First-principles data

formula; space group; system; method; remark; result
Mo_i in Si-rich a-SiN:H with 13 at.% H; -; q = 0, cell-to-cell mean; r2SCAN+rVV10 on r2SCAN geometries; "not checked against measurements; the glass is a bond-switching model; a lower path may be missing"; effective migration barrier over 10 Å, measured from the lowest site 3.48 eV
aqueous Si-N bond scission in Si(OH)₃-NHSi(NH₂)₃ (a cluster representing silicon nitride) by HF in the presence of H₃O⁺; -; explicit solvation by 3 extra waters, 1 molar etchant in preassociated form, associative channel, distinct from the lowest channel identified; ωB97M-V/C-PCM//B3LYP-D4; "this method missed its lab check; ωB97M-V's Si-N barriers are far below those from measured etch rates"; free energy of activation ΔG_act (25 °C, max. rise from reactants or any prior minimum) 46.1 kJ mol⁻¹
zirconium orthosilicate; I4₁/amd, #141; vacancy–Al defect pair (V_O–Al_Si), lowest-energy configuration for each charge state; r2SCAN; "the supercell may bias an open shell's anisotropy; not checked against measurements"; "lowest principal value of the defect elastic dipole, q = +2, Fermi energy at the valence-band maximum (expansion positive) 2.4 eV; intermediate principal value of the force dipole tensor (elastic dipole, positive for dilation of the crystal) in the +2 charge state, EF at the valence band top 4.4 eV; largest principal value of the elastic dipole tensor in charge state +2 with the Fermi level at the VBM (positive for lattice expansion) 16.4 eV"
bare Pt(111) facet; -; "reaction Cl* + H* → HCl (ligand's removal by adsorbed hydrogen; following HCl → Cl* + H*), slab model with a 1.07 nm² lateral cell"; rev-vdW-DF2//r2SCAN+rVV10; "not checked against measurements; its electronic state is in doubt"; "energy of reaction to the separated products 0.90 eV; ΔE_rxn (adsorbed products, before desorption) 0.65 eV; energy needed to release the adsorbed product into the gas phase 0.25 eV"
In-Ga-Zn oxide (amorphous, 3:2:1 metal atomic ratio); -; "H atom (of a hydroxyl; nearest O at 0.982 and 1.95 Å; its O has In at 2.11 Å (which has 5 O), Ga at 2.15 Å (5 O), In at 2.33 Å (6 O)) at interstitial H (charge -1; as a hydroxyl; nearest metals Ga at 2.4 Å, Ga at 2.5 Å, In at 2.6 Å, In at 2.9 Å and Ga at 3.3 Å)"; LAK on r2SCAN geometries; "such values missed their lab check, which had only other elements; a learned potential made the glass; metals trap two of the electrons, and in HSE06 such forms are almost never as stable as charge +1"; "NQCC C_Q for ²H 0.240 MHz; quadrupolar asymmetry parameter ηQ 0.03"
amorphous ternary oxide containing indium and zinc in a mole ratio of 2 to 1; -; nearest metal to an H on metal at interstitial H (charge -1); r2SCAN ΔSCF; "not checked against measurements; a learned potential made the glass; without the cell's charged background, about 0.2 eV higher per unit of positive charge; some sites may ionize in a larger cell; some sites include a lasting rearrangement of the glass; most sites probably have a lower form"; "avg. ΔBE(Zn 2p) (16 Zn sites, vs. mean Zn BE of the defect-free film) 0.06 eV; lower end of the range of Zn 2p binding-energy shifts ΔEb at 16 Zn sites (zero at the Zn mean of the film without defects) -0.39 eV; Zn 2p core-level shift (CLS) from the mean Zn 2p BE of the defect-free film, maximum across the 16 sites that are Zn 0.45 eV; site-averaged zinc 2p core-electron binding energy shift (ΔCEBE) for the 11 sites bonded to 3 oxygen and 1 hydrogen atoms, relative to the zinc mean in the defect-free film 0.11 eV; site-averaged zinc 2p core-electron binding energy shift (ΔCEBE) for the 4 sites bonded to 4 oxygen and 1 hydrogen atoms, relative to the zinc mean in the defect-free film -0.01 eV"
NiSi; Pnma; randomly placed Cu atoms on Ni sites, 6.2 per 100 lattice sites, or 12% of the Ni sites; r2SCAN on PBEsol geometries; -; "approximate relative contribution of nickel to the PDOS at EF 73 %; approximate relative contribution of silicon to the PDOS at EF 21 %; approximate relative contribution of copper to the PDOS at EF 6 %"
bare monoclinic HfO2(001); -; "surface Hf atom (bonded to 5 O, and to Cl of the adsorbate; 0.6 Å below the adsorbate-free surface's top heavy atom) beside intact adsorbed ZrCl4, coverage 0.95 per nm²"; HSE06 ΔSCF on r2SCAN+rVV10 geometries; "its lab check passed, but had no case like this; the surface is metastable, as it has a lower form; partly dissociated, with a bond stretched by over 18%; a bond of the surface opens; less sure for a transition metal in a compound"; Hf 4f7/2 binding energy shift relative to the substrate peak 0.23 eV
ordered AlSb₀.₇₅As₀.₂₅; P4̄3m, #215; substitutional Pd impurity at the Al site, ordered alloy; DD-RSH-CAM; a charge may not be stable; lowest stable charge state q -2 e
amorphous Ga-Zn oxide (Ga:Zn = 1:2); -; "O atom (bonded to 1 Ga and 2 Zn; 2.63 Å from the defect) at an O vacancy (charge 0; the missing O was bonded to 3 Ga and 1 Zn; nearest metals Ga at 1.6 Å, Ga at 1.7 Å, Ga at 2.1 Å, Zn at 2.4 Å and Ga at 3.1 Å)"; r2SCAN; "not checked against measurements; a learned potential made the glass; with the core hole its sign may differ"; "O 1s BE shift (initial state only) vs. mean O BE of the defect-free film -0.09 eV; initial-state ΔBE(O 1s) vs. the same atom without the defect 0.29 eV"
Ta₄N₅; I4/m, #87; substitutional Ge impurity at the Ta site; RPBE on r2SCAN geometries; not checked against measurements; solution energy of Ge relative to bulk Ge and bulk Ta 4.44 eV
As vacancy near the interface of Al₂O₃ on As-terminated In₀.₅Ga₀.₅As(001); -; IF 1, upper As-terminated (001) In₀.₅Ga₀.₅As face against Al₂O₃, depth 3.8 Å in In₀.₅Ga₀.₅As, NN: 2 Ga, 2 In; HSE06; "one site in one model; this method missed its lab check"; isotropic 69Ga hyperfine splitting constant of the atom bearing the most spin density, in the 0 charge state 533.1 MHz
vapor-phase oxidative addition Rh(Me-amd)(CO)₂ + SiH₂Cl₂ ⟶ Rh(Me-amd)(SiH₂Cl)Cl(CO)₂; -; Me-amd: N,N'-dimethylacetamidinate; transition-state theory with Eckart tunneling on r2SCAN-D4//ωB97X-D3(BJ); "the same calculation in ωB97M-V missed its lab check on rates; a lower saddle may exist; may be far slower at low pressure"; "log10 rate constant (cm3 molecule-1 s-1, 100 °C, high-P limit) -25.3; log10 rate constant (cm3 molecule-1 s-1, 200 °C, high-P limit) -23.2; log10 rate constant (cm3 molecule-1 s-1, 300 °C, high-P limit) -21.9; log10 rate constant (cm3 molecule-1 s-1, 400 °C, high-P limit) -20.9"
diamond cubic Si; Fd-3m; Au on Si's site next to interstitial Mn, charge +1, spin 3/2, about C3v symmetry, nucleus: Si with 4 Si at 2.34 to 2.42 Å and 1 Mn at 2.51 Å, 2.51 Å from the atom with the most spin, mean of 3 alike; PBEsol on HSE06 geometries; "may be spin-contaminated; sensitive to the k-mesh"; Voronoi atomic spin population ρ 0.084 electrons
(100) calcia surface; Fm3̄m, #225; O site 2.36 Å under the highest surface atom, optimized 1×1 slab, 16.8 Å thick, cut between layers with spacing d = 2.40 Å, Ca + O termination at both top and bottom; r2SCAN; -; "vertical shift from the bulk lattice site (positive towards the vacuum) 0.01 Å; lateral displacement relative to the bulk-terminated position 0.00 Å; q_Bader -1.51 e; closest O-Ca contact 2.357 Å"
bare Ta(110); -; ordered monolayer of the carboxylic acid C3H6O2 (R-COOH → RCOO* + ½ H2, R = ethyl), 5.21 molecules per nm², 2 per cell; rev-vdW-DF2; "this kind of calculation missed its lab check; a carboxylate has bent over, and binds through its carbon too"; molecular layer thickness, taken as the vertical distance from the uncoated surface's top atom to the layer's top atom, H not counted 4.4 Å
ordered Ga₀.₂₅Al₀.₇₅P; P4̄3m, #215; substitutional Cu impurity at the Al site, ordered alloy; HSE06; "less sure for a partly filled d or f shell; this method missed its lab check"; "(0/-) acceptor level above the valence band 0.67 eV; (0/-) acceptor level below the conduction band 1.63 eV; (-/2-) double acceptor level above the valence band 1.22 eV; (-/2-) double acceptor level below the conduction band 1.09 eV"
single Cu adatom on the Al(111) surface whose outermost layer is one-quarter Ru; -; -; PBEsol; "not checked against measurements; the adatom is only metastable, as it can enter the surface; a lower site may have been missed; the adatom is metastable, as it's lower once it enters or rearranges the surface; the adatom is partly embedded, or the surface buckles under it; the added element's arrangement is assumed"; activation barrier for atomic exchange between the adatom and the surface layer 0.089 eV
anti-aligned CdCl₂-on-ZrSe₂ bilayer in the AbC AcB registry; -; stacking written from the bottom layer up, anion sites capitalized, lattice mismatch fully accommodated by strain; LDA; not checked against measurements; computed band gap 0.29 eV
initially clean Ge(100)-p(2×2) with buckled dimers after adsorption of 6.3 I atoms per nm²; -; removal of one surface atom as GeI4(g), periodic surface cell, 1.28 nm² in area; r2SCAN+rVV10; "not checked against measurements; an upper bound"; energy cost of removal at the easiest site found, with any ligands abstracted from the surface 4.85 eV
(Li, Y)-codoped ZnO in the rocksalt structure (8.33% and 8.33% of cation sites, respectively); -; relaxed lattice parameters and positions (zero stress), one Zn₄₀Li₄Y₄O₄₈ SQS, no configurational averaging; PBEsol; the same calculation in r2SCAN+rVV10 missed its lab check; energy above the wurtzite phase 118.1 meV per formula unit
As-substituted beta-Ga₂O₃ (C2/m, Ga-site fraction 1.67%, dopant concentration 6.3×10²⁰ cm⁻³); -; neutral dopants periodically arranged on Cs sites with 6-fold oxygen coordination, undoped lattice constants from r2SCAN, SOC omitted; LAK on r2SCAN geometries; "not checked against measurements; another form is close in energy, and other methods may prefer it; other states lie between the host-like edges"; computed doping-induced change in the separation of the host-like conduction and valence band edges 0.182 eV
gas-phase dissociation VCp(OH) → VCp + OH; -; -; r2SCAN-D4//ωB97X-D3(BJ); not checked against measurements; BDE(0 K) 5.40 eV
Si-N bond-breaking reaction in wet etching of silicon nitride (modeled as a SiH(OH)₂-NHSiH₃ cluster) by aqueous OH⁻ with N(CH₃)₄⁺; -; 1 M pre-complexed etchant, +3 explicit H2O, associative route; ωB97M-V/SMD//B3LYP-D4; "this method missed its lab check; the change with temperature is unreliable; ωB97M-V's Si-N barriers are far below those from measured etch rates"; "free energy of activation ΔG_act (80 °C, max. rise from reactants or any prior minimum) 63.8 kJ mol⁻¹; log10 k (Eyring, per bond, k in s⁻¹, 80 °C, 1 M preassociated etchant) 3.4"